DFT results

Q: What does PW91 give for a (100) film of Cs2NF (about 7 Å thick (on the ordered crystal's own axes), with K for the outermost Cs)?
A: The work function is 1.46 eV.

Task: estimate the r²SCAN result for a film, in (100) orientation, of ordered RuGe0.5Si0.5 (around 10 angstroms thick, outermost germanium swapped out for lead).
Answer: work function 4.11 eV

Task: estimate the PBE result for a CuAu-type NiPt(110) slab (5.8 Å thick film).
Answer: work function 5.26 eV

Q: What does LDA give for a film, in (010) orientation, of Fe3Co (~8 Å thick ({110} of the parent cubic lattice), outermost Co replaced by Cu)?
A: The work function is 4.82 eV.